Calculated properties

1. ordered Mg0.25Zn0.75S (I-42m, no. 121): PET-OMAD-S (machine-learned potential) atomic volume 20 Å3/atom
2. ordered PbTe0.25Se0.75 (Pm-3m, no. 221), uniaxially strained by -3.6% along [111], zero transverse strain: PBE (remark: doubtful) E_strain 8.612 meV per atom
3. Bi2Sb2Se3Te3 (Cm, no. 8), under biaxial strain of -3% in the (001) plane: PBE+D3(BJ) a-axis lattice constant 19.11 Å, unit-cell edge length b 4.072 Å, c 7.468 Å, crystallographic density Dx 7.359 g/cm3, average nearest-neighbour interatomic distance 2.906 Å, minimum first-shell coordination distance d_min of Bi 2.921 Å
4. NbCd (Pmma), +1% biaxial strain in the (001) plane, other dimensions held: optB88-vdW density of states within about 0.2 eV of the Fermi energy 0.842 states/eV per atom, Fermi velocity averaged over the Fermi surface 3.615 10⁵ m/s
5. RbLuAsI (R3m, no. 160), external pressure of 4 GPa: PBEsol static relative permittivity 11
6. KMgSb (P4/nmm, no. 129), -4.5% biaxial strain in (001), no Poisson relaxation: PBEsol calculated minimum vertical band gap 1.494 eV
7. Ba3ZrSn2O9 (Cmmm, no. 65), under biaxial strain of -1.5% in the (001) plane: PBE mean in-plane stress (negative in compression) -4.784 GPa
8. FeNiSbBr (P3m1), on the lattice of FeNiAsBr: PBEsol average nearest-neighbour interatomic distance 2.498 Å, average nearest-neighbor distance at the 6-coordinate Sb site 2.503 Å
9. CoFeB (Ima2, no. 46): MACE-MPA-0 (machine-learned potential) E_f -0.3 eV/atom
10. GeTiO4 (Cmmm): HSE06 calculated minimum vertical band gap 2.760 eV
11. ordered In0.25Ga0.75Sb (P-43m, no. 215), under biaxial strain of -0.75% in the (111) plane: PBE E_strain 1.243 meV per atom, mean in-plane stress (negative in compression) -0.726 GPa
12. Ti8C5 (R-3m, no. 166), external pressure of 16 GPa: PBEsol calculated band gap 0.0 eV
13. AgAlSi2N4 (I-4, no. 82): PBE+D3(BJ) directionally averaged hole effective mass (harmonic mean) 1.030 m_e
14. 15R-ZnS, -3.6% [11-20] uniaxial strain: PBE electron effective mass m* 0.17 m_e [experimental value: unstrained ZnS (hexagonal (C6v)): electron mass = 0.28 m_e (single crystal)]
15. Al2In2NAs2Sb (Pmm2, no. 25): PBE crystallographic density Dx 5.015 g/cm3, average nearest-neighbour interatomic distance 2.351 Å, a-axis lattice constant 3.956 Å, unit-cell edge length b 8.344 Å, c 5.709 Å, average nearest-neighbor distance at the 4-coordinate N site 2.192 Å
16. TaW2Mo (P2/m, no. 10), -1% [010] uniaxial strain: PBE calculated band gap 0.0 eV